1. titanium disulfide (space group Pca2_1): HSE03 theoretical smallest direct gap 1.105 eV
2. SnGe2SiO8 (space group C2/m), Ga(Sn), on 1 of 4 sublattice sites: DFT (PBEsol) substitution energy 0.62 eV